Computed values

When Nb2W5 (C2/m, monoclinic) ([100] axis strained uniaxially by +1%) is calculated with DFT (PBEsol), the calculated band gap is 0.00 eV.
We ran HSE06@PBE on K5NaSe3 (P-62m, hexagonal) and found that its calculated band gap is 1.97 eV.